First-principles data

* clean Cu(111) versus NH₂-terminated AlN(0001) with one quarter of the top Al atoms carrying NH₃ instead, initial uptake of HfCl4 after the inhibitor acetic acid (100 Pa; a layer with a one-molecule gap in each cell wherever it stays), partial pressure of the precursor: 10 Pa: transition-state theory on rev-vdW-DF2//r2SCAN+rVV10 (no better than guessing on published processes) (remark: this method missed its lab check on sticking probabilities; first steps on ideal surfaces, not a film's selectivity; this approach missed its lab check on selectivity; uptake on Cu(111) is rough) log10 of the uptake rate ratio of Cu(111) to AlN at 150 °C 0.8, log10 of the uptake rate ratio of Cu(111) to AlN at 250 °C 1.6